With GGA-PBEsol, we obtain for TaTi3V6W2 (R-3m) (R-3m order with 50% unlike pairs) a volume of 15.0 Å³/atom.
Calculations on Ag5Pt3 (R-3m) with PET-MAD-S 1.6 (machine-learned potential) yield a volume of 16.4 Å³/atom.